First-principles data

[ωB97M-V/SMD//B3LYP-D4] the aqueous cleavage of the Si-H bond of Si(OSiH3)2(SiH3)-H (a cluster model of silicon's native oxide) by HF2⁻, 3 further explicit waters, etchant at 1 mol/L, associative path (remark: this method missed its lab check): electronic energy of the first transition state relative to the separated reactants (Si-F forms and H transfer) = -23.2 kJ/mol, electronic energy of the intermediate relative to the separated reactants (adduct) = -39.3 kJ/mol, electronic energy of the second transition state relative to the separated reactants (Si-H breaks and H transfer) = 0.5 kJ/mol
[BEEF-vdW on rev-vdW-DF2 geometries] pristine (111) facet of Al, ordered monolayer of the amine C18H39N (R-NH2 → RNH2*, R = octadecyl), packing density 4.84 molecules/nm², 1 per supercell (remark: this kind of calculation missed its lab check; such changes were mostly too negative; a thicker slab binds a little more weakly; its size may be too small, as electrons can leak through the layer): change in work function on coating = -2.43 eV
[G0W0@ωB97X-D3(BJ)//ωB97X-D3(BJ)] gaseous BH2(CF3), name: (trifluoromethyl)borane: binding energy of occupied level 1 (counted from the highest, with levels of like energy grouped) = 13.3 eV, binding energy of occupied level 2 (counted from the highest, with levels of like energy grouped) = 14.2 eV, binding energy of occupied level 3 (counted from the highest, with levels of like energy grouped) = 15.3 eV, binding energy of occupied level 4 (counted from the highest, with levels of like energy grouped) = 15.9 eV, binding energy of occupied level 5 (counted from the highest, with levels of like energy grouped) = 16.9 eV, binding energy of occupied level 6 (counted from the highest, with levels of like energy grouped) = 17.3 eV
[transition-state theory on rev-vdW-DF2//r2SCAN+rVV10] low-cristobalite SiO₂(101) with 4.9 single silanol groups per square nanometre, reaction O-Ga(NMe2)2* + H → O-Ga(NMe2)* + HNMe2 (ligand's removal by a hydrogen atom; following O-H* + Ga(NMe2)3 → O-Ga(NMe2)2* + HNMe2; the grafted Ga is bonded to one O and one OH of the surface), lateral cell area of 1.63 nm² (remark: not checked against measurements; the saddle may be that of another motion): log10 of the rate of crossing the barrier in s⁻¹ (from the gas at 1 Torr, per free site, 100 °C) = 5.0, log10 of the rate of crossing the barrier in s⁻¹ (from the gas at 1 Torr, per free site, 200 °C) = 5.1, log10 of the rate of crossing the barrier in s⁻¹ (from the gas at 1 Torr, per free site, 300 °C) = 5.2, log10 of the rate of crossing the barrier in s⁻¹ (from the gas at 1 Torr, per free site, 400 °C) = 5.2
[HSE06//r2SCAN+rVV10] initially bare MgO(100) after substitution of 0.7 O/nm² by S, reaction O(surface) + H2S(g) → S(surface) + H2O(g), A = 1.41 nm² per surface cell (remark: not checked against measurements): mean reaction energy (from zero up to this coverage) = 0.02 eV
[PBEsol ΔSCF on r2SCAN geometries] baddeleyite (ZrO₂), substitutional Ge on the Zr site neighboring substitutional Ca on the Zr site (GeZr–CaZr), charge -2, atom: O with 1 Ge at 1.82 Å, 1 Zr at 2.10 Å and 1 Ca at 2.34 Å, 1.8 Å from the defect (remark: such values missed their lab check): core-level O 1s binding-energy shift (relative to the same site in the perfect crystal) = -0.54 eV, core-level O 1s binding-energy shift (relative to the mean over O's sites in the perfect crystal) = -0.76 eV
[rev-vdW-DF2] β-Si3N4(0001) with 6.0 OH and 6.0 NH per nm², ordered monolayer of the aminosilane C11H19NSi (O-H* + R-SiMe2(NMe2) → O-SiMe2R* + HNMe2, R = benzyl), 2 molecules per nm², 1 per cell (remark: this kind of calculation missed its lab check; such changes were mostly too negative): change in work function on coating (the step in the vacuum level, with no band bending) = -0.95 eV
[DD-PBE0 on HSE06 geometries] m-HfO₂, O self-interstitial neighboring substitutional Sn on the Hf site (Oᵢ–Sn_Hf), charge +1, spin 1/2, about C1 symmetry, nucleus: O with 3 Hf at 2.03 to 2.11 Å, 4.65 Å from the atom with the most spin: isotropic ¹⁷O hyperfine coupling a = -2.94 MHz, axial ¹⁷O hyperfine coupling b (A∥ = a + 2b) = -2.59 MHz, quadrupole coupling eQVzz/h of ¹⁷O = -0.80 MHz, net spin on the atom (in its Voronoi cell) = 0.014 electrons
[optB88-vdW//rev-vdW-DF2] reaction Si2H6* → 2 SiH3* on Ni/Si-terminated NiSi(111) precovered with 6.9 Cl per nm², lateral cell area: 1.16 nm² (remark: the same calculation in rev-vdW-DF2 missed its lab check on clean surfaces' barriers; the surface itself rearranges; the layer rearranges into a higher form than its reference, and a lower one may exist; only an estimate, as no saddle converged): activation barrier from the adsorbed reactant = 1.49 eV, reverse activation barrier from the separately adsorbed products = 1.91 eV, energy of the transition state relative to the gas-phase reactant = 1.00 eV
[r2SCAN+rVV10] MFM capacitor at V = 0 (film: Pca21 Hf₀.₅Zr₀.₅O₂ (001), both electrodes: TiN (111) with Ti termination), 8 cation planes thick, ordered alloy, rock-salt TiN strained to fit the film, abrupt single-domain model, polarization counted from cubic fluorite, with 1/2 O removed and 1/2 F added for each outermost cation at its top interface, polarized away from the top interface (remark: not checked against measurements; the film became distorted at an interface; the reference film became distorted at an interface; includes any change in the interface's reconstruction): energy change from the stoichiometric interface (relative to O2 and F2 at 0 K, uncorrected) = 0.95 eV per O replaced
[r2SCAN] amorphous In-Zn-O with In:Zn = 1:3, Zn atom (bonded to 4 O; to 5 O without the defect; 3.82 Å from the defect) at an O vacancy (charge 0; the missing O was bonded to 4 Zn; nearest metals Zn at 1.2 Å, Zn at 1.5 Å, Zn at 2.6 Å, Zn at 3.0 Å and Zn at 3.0 Å) (remark: not checked against measurements; a learned potential made the glass; it may ionize in a larger cell; includes a lasting rearrangement of the glass; with the core hole its sign may differ): initial-state Zn 1s binding-energy shift (relative to its element's mean in the defect-free film) = 0.49 eV, initial-state Zn 1s binding-energy shift (relative to the same atom without the defect) = 0.32 eV
[rev-vdW-DF2] adlayer of EtCp on Al-terminated Ni2Al3(10-11), lateral cell area: 1.93 nm² (remark: a forced packing, past saturation): work function (4.7 per nm²) = 3.97 eV, mean Bader charge per adsorbate (4.7 per nm²) = -1.00 e
[PBEsol (partly with r2SCAN force constants) + T-matrix and Boltzmann transport] wurtzite GaN, substitutional W on the Ga site (WGa), orientation-averaged, defect charge +1, spin moment 2 μ_B, concentration 1·10²⁰ cm⁻³, neglecting scattering by free electrons and holes (remark: the same calculation in r2SCAN missed its lab check on dopants that give free carriers; the defect's scattering is probably a little low; leaves out scattering by the defect's spin or reorientation; from a small supercell, whose images affect the defect strongly): lattice thermal conductivity at 200 K = 118 W/(m K), lattice thermal conductivity at 400 K = 71.6 W/(m K), lattice thermal conductivity at 600 K = 53.2 W/(m K)
[DD-r2SCAN] C [Fd-3m], Mg on C's site, net spin 3 μB at charge +1 and 2 μB at charge 0: mass-weighted displacement ΔQ between the charge states (+1/0) = 0.48 amu^½ Å, largest displacement of an atom between the charge states (+1/0) = 0.06 Å
[DD-r2SCAN] zinc-blende GaAs [#216], vacancy on the As sublattice neighboring substitutional Si on the As site (VAs–SiAs), spin state with total moment 0 μB for defect charge 0 and 1 μB for defect charge -1 (remark: one charge is never the lowest (negative U); such values missed their lab check): vertical photoionization energy (electron release from charge -1) = 0.67 eV, vertical emission energy if radiative (hole capture at charge -1) = 0.67 eV
[PBEsol on HSE06 geometries] SiO₂ on (1-100) 4H-SiC, O vacancy (charge 0; 5.4 Å into the amorphous SiO2 from the interface; nearest its centre are Si at 1.4 Å, Si at 1.4 Å and O at 2.1 Å) in a stack (remark: atoms' shifts narrowly missed their lab check; one small model of the interface): initial-state O 1s binding-energy shift caused by the defect (one atom 3.5 Å from the defect's centre) = 0.10 eV, initial-state O 1s binding-energy shift caused by the defect (one atom 3.6 Å from the defect's centre) = -0.08 eV, initial-state Si 2p binding-energy shift caused by the defect (one atom 3.7 Å from the defect's centre) = -0.09 eV, initial-state Si 2p binding-energy shift caused by the defect (one atom 3.8 Å from the defect's centre) = 0.08 eV
[r2SCAN] V_O filled by one H in amorphous In-Al-O, In:Al = 2:1, In–H–In bridge in charge state 0, bonds of 1.76 and 1.98 Å, min. H···O separation 2.54 Å (remark: a learned potential made the glass): Bader charge of H = -0.37 e
[PBEsol ΔSCF on HSE06 geometries] Al₀.₂₅Ga₀.₇₅N/GaN(0001) with the Al₀.₂₅Ga₀.₇₅N coherently strained to the substrate, Ga atom (bonded to 3 N at 1.86 to 1.87 Å; 2.4 Å from the defect's centre; 3.4 Å into the GaN from the interface at the Ga face (0001) of GaN) at an N vacancy (charge +3; 4.2 Å into the GaN from the interface at the Ga face (0001) of GaN) in a stack (remark: atoms' shifts narrowly missed their lab check; one small model of the interface; the alloy is an ordered stand-in; a final state kept from drawing electrons into an empty level): core-level Ga 2p binding-energy shift (relative to the same atom without the defect) = 1.70 eV, initial-state part of the Ga 2p shift (relative to the same atom without the defect) = 1.92 eV, final-state (screening) part of the Ga 2p shift (relative to the same atom without the defect) = -0.22 eV
[HSE06] 4H-SiC, substitutional Ta on the Si site (TaSi), 4H polytype, charge -1, spin 1, on the quasi-cubic site of Si, about C3v symmetry, nucleus: Si with 4 C at 1.83 to 1.90 Å, 3.14 Å from the atom with the most spin, mean of 6 alike (remark: the isotropic part lacks core polarization): isotropic ²⁹Si hyperfine coupling a = -26.3 MHz, axial ²⁹Si hyperfine coupling b (A∥ = a + 2b) = -1.16 MHz
[LAK on r2SCAN geometries] amorphous InGaZnO_x (In/Ga/Zn molar ratio 1/4/1), O atom (neighbours Zn at 1.88 Å (which has 4 O), Ga at 1.88 Å (4 O), Ga at 1.90 Å (5 O); 2.03 Å from the defect) at an O vacancy (charge +2; the missing O was bonded to 1 In, 2 Ga and 1 Zn; nearest metals Ga at 1.9 Å, Zn at 2.2 Å, In at 2.3 Å, Ga at 2.4 Å and Ga at 3.5 Å) (remark: such values missed their lab check; a learned potential made the glass; includes a lasting rearrangement of the glass): quadrupole coupling C_Q of ¹⁷O = 5.94 MHz, field-gradient asymmetry η = 0.43
[LAK ΔSCF on r2SCAN geometries] amorphous InGaZnO_x (In/Ga/Zn molar ratio 4/1/1), O atom (of a hydroxyl; neighbours Zn at 2.06 Å (which has 4 O), Zn at 2.18 Å (4 O), In at 2.35 Å (6 O); H at 0.969 Å; 0.97 Å from the defect) at an O vacancy holding two H (charge +2; as one H on metal and a hydroxyl; the missing O was bonded to 3 In and 1 Zn; nearest metals In at 2.1 Å, In at 2.3 Å, Zn at 2.3 Å, In at 2.6 Å and Ga at 3.3 Å) (remark: a learned potential made the glass; without the cell's charged background, about 0.2 eV higher per unit of positive charge): core-level O 1s binding-energy shift (relative to its element's mean in the defect-free film) = 2.11 eV
[DD-PBE0 on HSE06 geometries] zinc-blende InP, substitutional O on the P site neighboring substitutional O on the P site (OP–OP), charge +1, spin 1/2, about Cs symmetry, nucleus: In with 1 O at 2.43 Å and 2 P at 2.62 Å, with the most spin (remark: this charge is never the stable one): net spin on the atom (in its Voronoi cell) = 0.312 electrons
[optB88-vdW//rev-vdW-DF2] Cl adatom on Al/Ru-terminated RuAl(110) (remark: the same calculation in rev-vdW-DF2 missed its lab check on binding energies): harmonic free energy of adsorption at 10 Pa (200 °C) = -2.64 eV, harmonic free energy of adsorption at 10 Pa (300 °C) = -2.43 eV, harmonic free energy of adsorption at 10 Pa (400 °C) = -2.22 eV
[RPBE//rev-vdW-DF2] atomic C adsorbed on Ru/Si-terminated CsCl-type RuSi(110) precovered with 14.4 Si per nm², lateral cell area: 0.97 nm² (remark: the same calculation in rev-vdW-DF2 missed its lab check on clean surfaces; the surface itself rearranges): formation energy (against CH4(g) and H2(g)) = 1.99 eV, change in adsorption energy from the clean surface (positive if weaker) = -0.75 eV